O13 Tc2 W2 in P-1, No. 2 by r2SCAN+rVV10 -> formation enthalpy -1.75 eV atom⁻¹
Rb2 Sb2 Si1 in Ibam, No. 72 by r2SCAN+rVV10 -> formation enthalpy -0.40 eV atom⁻¹